Calculated properties

## Ba1 In2 Mg1 Zn2 [P3̄m1, No. 164]
r²SCAN results
field gradient Vzz (Ba): -2.11 ×10²¹ V/m²
field gradient's asymmetry (Ba): 0.00
quadrupole coupling size (Ba): 12.0 MHz
highest NQR line (Ba): 6.02 MHz
field gradient Vzz (Mg): -0.02 ×10²¹ V/m²
field gradient Vzz (Zn): 4.09 ×10²¹ V/m²

## Pt4 Sn1 [I4/m, No. 87]
r²SCAN results
mean Bader charge (Pt): -0.30 e
mean Bader charge (Sn): 1.21 e

## In4 Rh1 Sc5 [P4/mmm, No. 123]
r²SCAN results
interband ε2 (3 eV): 13
interband ε2 (5 eV): 11

## Al1 Mo2 Si3 [P4mm, No. 99]
r²SCAN results
permittivity at 633 nm (ε1): 16
permittivity at 633 nm (ε2): 9.7

## Co1 Nb4 Ni1 [I422, No. 97]
r²SCAN results
states at the Fermi level: 0.99 per eV per atom

## Au1 Ba3 Rh1 [P2₁/m, No. 11]
r²SCAN results
states at the Fermi level: 0.45 per eV per atom

## Au1 N1 Y3 [Pm3̄m, No. 221]
r²SCAN results
mean Bader basin volume (Y): 16.4 Å³
mean Bader basin volume (Au): 42.3 Å³
mean Bader basin volume (N): 15.2 Å³

## RuIrF6 [P312]
r²SCAN results
bulk over shear modulus: 2.88
longitudinal sound speed: 4.82 km/s
transverse sound speed: 2.35 km/s
mean sound speed: 2.64 km/s
Debye temperature: 345 K
minimum lattice thermal conductivity: 1.0 W/(m K)